r2SCAN run on Zr6As2N [C2/m, #12] finished: bulk modulus B = 141 GPa
r2SCAN run on La3RhIr2Sn3 [P-62m] finished: bulk modulus B = 108 GPa
r2SCAN run on Rh2AuAl3 [P4/mmm] finished: bulk modulus B = 184 GPa
r2SCAN run on LaYPd5Si2 [P4/mmm] finished: bulk modulus B = 128 GPa
r2SCAN run on Sc2ZnB2 [Cmmm] finished: bulk modulus B = 119 GPa
r2SCAN run on BaMgAu2Zn [I-4m2, #119] finished: bulk modulus B = 54 GPa
r2SCAN run on Sc5IrGa4 [P4/mmm, #123] finished: bulk modulus B = 95 GPa
r2SCAN run on Sr4Zn6F19 [I23, #197] finished: bulk modulus B = 67 GPa
r2SCAN run on Zr6PtSn [Pm-3] finished: bulk modulus B = 118 GPa
r²SCAN+rVV10 run on BiPoBr [P3m1, #156] finished: bulk modulus B = 25 GPa
r2SCAN run on SrIrPdAl5 [Imm2] finished: bulk modulus B = 80 GPa
r2SCAN run on Ca2Pd3Ga [R-3m, #166] finished: bulk modulus B = 95 GPa
r2SCAN run on CoIr4Al5 [P4/mmm, #123] finished: bulk modulus B = 234 GPa
r2SCAN run on LaHfO2N [I212121] finished: bulk modulus B = 185 GPa
r2SCAN run on SrMgAl2Ge2 [P-3m1] finished: bulk modulus B = 50 GPa
r²SCAN+rVV10 run on Zr(H2PO4)(PO4)·2H2O [P21] finished: bulk modulus B = 30 GPa